DFT results

Mg2Pb3S4Se (space group R-3m), (11-20) face, t_film = 4.0 Å by PET-MAD-S 1.6 (machine-learned potential) → surface energy 0.2 J/m2
PbAl2TiO6 (space group C2/c), (001) surface, 11.1 Å film by HSEsol+SOC → ionization energy 7.0 eV
RbZnP (space group P63/mmc), (11-20) surface, 10.1 Å film by r²SCAN+D4 → electron affinity 2.1 eV
Ti4C (space group R-3m), (10-11) face, t_film = 10.3 Å by vdW-DF-cx → work function 2.6 eV
TaMoSe3Te (space group Pmm2) by LDA → density of states within about 0.4 eV of the Fermi level 0.624 states/eV per atom
HfSn2S2Te3Se (space group Cm) by LDA → density of states within about 0.4 eV of the Fermi level 0.366 states/eV per atom
Pd2AgZn6 (space group P-62m), (10-10) face, t_film = 12.8 Å by GGA-PBEsol → density of states within about 0.2 eV of the Fermi level 0.313 states/eV per atom
TaNb2WS8 (space group Pmm2), chlorine replacing sulfur (next to 1 Nb and 2 Ta), 1 out of 16 by r²SCAN+D3(BJ) → substitution energy -0.8 eV
post-perovskite MgGeO3, (110) face, t_film = 10.8 Å by r²SCAN → ionization energy 6.6 eV
Li2Al2SeTe3 (space group C2) by r²SCAN → calculated band gap 2.8 eV
KNaGe2As2, (11-20) film, ca. 8 Å thick by GGA-PBEsol → ionization energy 3.2 eV
AuCu2Sn3 (space group R-3c), neutral copper-site vacancy, 24-atom supercell, referenced to the pure elements by r²SCAN → defect formation energy 0.4 eV